Simulation summary

1. monoclinic SnSiO4 (space group C2), ε_[001] = +2%, uniaxial: HSE06@PBE calculated direct band gap 4.826 eV
2. monoclinic GeSiO4 (space group P21/c): GGA-PBEsol calculated direct band gap 2.243 eV
3. Rb5PI2 (space group P4/mmm): PBE0@PBE calculated direct band gap 1.984 eV
4. trigonal AlGaCu2O4 (space group P-3m1), +2% isotropic strain within the (0001) plane: WC calculated direct band gap 1.794 eV